Simulation summary

Al3La2Zn2 [P21/m], neutral aluminum-site vacancy (V_Al) (9-fold site), periodic cell with 28 atoms
functional: r2SCAN+SOC
density of states within about 0.4 eV of the Fermi level: 0.550 states/eV per atom

La2Ru5Si4 [Fmmm], Au substituting for Ru (site 2 of 3), 5% Au
functional: GGA-PBEsol
density of states within about 0.4 eV of the Fermi level: 0.408 states/eV per atom

A15 IrV3, tungsten substitutional on iridium (W_Ir), 1 of 8 replaced
functional: HSE06 hybrid DFT
density of states within about 0.4 eV of the Fermi level: 0.456 states/eV per atom

Sc3YZn8 [P3m1], neutral zinc-site vacancy (V_Zn) (site 4 of 4), periodic cell with 36 atoms
functional: GGA-PBEsol
density of states within about 0.4 eV of the Fermi level: 0.820 states/eV per atom

IrRuScTa [F-43m]
functional: r2SCAN+SOC
density of states within about 0.4 eV of the Fermi level: 0.787 states/eV per atom

MoSi2Ta3 [Fmm2], neutral silicon-on-molybdenum antisite defect (Si_Mo), periodic cell with 36 atoms
functional: r2SCAN meta-GGA
density of states within about 0.4 eV of the Fermi level: 0.610 states/eV per atom

Mg4Zr5 [I4/mmm], neutral zirconium-site vacancy (V_Zr) (next to 6 Mg and 6 Zr), periodic cell with 27 atoms
functional: SCAN+rVV10
remark: doubtful: the average over energy may be far from the value at the Fermi level itself, and can even change the other way
density of states within about 0.4 eV of the Fermi level: 0.981 states/eV per atom

Al7Cu2Sc3 [C2/m]
functional: GGA-PBEsol
density of states within about 0.4 eV of the Fermi level: 0.418 states/eV per atom

GeSn2Zr6 [P-62m]
functional: TM
density of states within about 0.4 eV of the Fermi level: 0.603 states/eV per atom

VTaO4 [I-4m2]
functional: HSE06 hybrid DFT
density of states within about 0.4 eV of the Fermi level: 0.001 states/eV per atom
largest spin moment on one atom: 1.670 μB

Ge2Pt3SiTi3 [P-62m]
functional: GGA-PBEsol
remark: doubtful: the average over energy may be far from the value at the Fermi level itself, and can even change the other way
density of states within about 0.4 eV of the Fermi level: 0.656 states/eV per atom

Fe2PdPtSi2 [P4mm], ruthenium substitutional on iron (Ru_Fe), 1 of 8 replaced
functional: HSE06 hybrid DFT
remark: doubtful: the cells may differ in a second way, such as a distortion that only some of them made, so their differences needn't come from the stated change
density of states within about 0.4 eV of the Fermi level: 0.231 states/eV per atom
spin polarisation near the Fermi level: -19.96 %
net spin moment of the cell: 18.27 μB
largest spin moment on one atom: 2.995 μB

B2Ta3 [P4/mbm]
functional: r2SCAN+SOC
density of states within about 0.4 eV of the Fermi level: 0.277 states/eV per atom

CoFe [Pm-3m]
functional: DFT-LDA
density of states within about 0.4 eV of the Fermi level: 1.067 states/eV per atom
spin polarisation near the Fermi level: -66.94 %
largest spin moment on one atom: 2.560 μB
lab value: ordered moment 2.8 μB (for Fe, ordered alloy, approximate, neutron diffraction and magnetization)

TaW8 [I4/mmm]
functional: r2SCAN meta-GGA
remark: doubtful
density of states within about 0.4 eV of the Fermi level: 0.414 states/eV per atom

Ga4PtRh3Sr2 [P-4m2]
functional: TASK
density of states within about 0.4 eV of the Fermi level: 0.346 states/eV per atom

AlC2GaTa4 [P-6m2]
functional: r2SCAN+D3(BJ)-ATM+SOC
density of states within about 0.4 eV of the Fermi level: 0.319 states/eV per atom

SrCuO2 [Cmcm], Pd substituting for Cu, 1 in 8
functional: HISS
density of states within about 0.4 eV of the Fermi level: 0.128 states/eV per atom

Ti4CrCN4 [R3m]
functional: GGA-PBEsol
density of states within about 0.4 eV of the Fermi level: 0.397 states/eV per atom
spin polarisation near the Fermi level: 5.80 %
largest spin moment on one atom: 1.997 μB

AlBaCaPt [R3m], potassium substitutional on barium (K_Ba), 1 of 7 replaced
functional: AM05
density of states within about 0.4 eV of the Fermi level: 0.809 states/eV per atom

Ca2AgZn3Sn4 [C222], Pb substituting for Sn (site 2 of 3), 1 in 12
functional: optB86b-vdW
density of states within about 0.4 eV of the Fermi level: 0.262 states/eV per atom

MoAs [P3m1], neutral Mo interstitial, 36-atom cell
functional: GGA-PBEsol
density of states within about 0.4 eV of the Fermi level: 0.522 states/eV per atom

As5PY6 [C2/m], neutral arsenic-site vacancy (V_As) (site 2 of 3), periodic cell with 36 atoms
functional: HSE06 hybrid DFT
density of states within about 0.4 eV of the Fermi level: 0.141 states/eV per atom

In3Sb3Sc10 [P-62m], titanium substitutional on scandium (Ti_Sc) (next to 3 In, 3 Sb and 2 Sc), 1 of 20 replaced
functional: HSE06 hybrid DFT
density of states within about 0.4 eV of the Fermi level: 0.456 states/eV per atom
spin polarisation near the Fermi level: 4.51 %
net spin moment of the cell: 4.265 μB
largest spin moment on one atom: 1.415 μB